ScMnFe<sub>4</sub> (F-43m), point defect Mo<sub>Fe</sub>, 25% Mo doping / PBEsol+DMFT / maximum dynamically screened moment of a d shell in the paramagnetic state: 3.586 μ_B / instantaneous d-shell moment (maximum over sites): 3.746 μ_B
Mo3MnAl2C2 (P3m1), (11-20) surface, 7.4 Å film / HSE06 / magnetic moment: 0.37 μB/atom
InCr<sub>4</sub>NiSe<sub>8</sub> (I-4m2) / PBEsol (remark: doubtful) / mean density of states in a window of roughly ±0.4 eV centred on E<sub>F</sub>: 0.413 states/eV per atom / spin polarization near E<sub>F</sub>: 67.64 % / highest spin magnetic moment among all atomic sites: 2.843 μ_B
CaAs<sub>2</sub> (P2<sub>1</sub>/m), (010)-oriented surface, t<sub>film</sub> = 3.8 Å / SCAN / work function Φ: 4.11 eV
HfV<sub>2</sub>O<sub>6</sub> (C2/m) / r²SCAN+D3(BJ) / m<sub>e</sub>*: 1.77 m_0
Ba<sub>2</sub>MgGa<sub>4</sub>Al<sub>3</sub> (P-4m2), neutral point defect Mg<sub>Ba</sub>, supercell size: 30 atoms / HSE06 / mean density of states in a window of roughly ±0.4 eV centred on E<sub>F</sub>: 0.281 states/eV per atom
BaCuSb (P6<sub>3</sub>/mmc), point defect Si<sub>Sb</sub>, 1 in every 8 substituted / r2SCAN / lattice constant a: 4.544 Å / length of lattice vector c: 9.681 Å / mean distance between the dopant and its 3 nearest neighbours: 2.403 Å / relative variation of the volume per atom: -1.203 %
In4P3As (P3m1), (11-20) surface, 6.3 Å film / r2SCAN / EA: 4.13 eV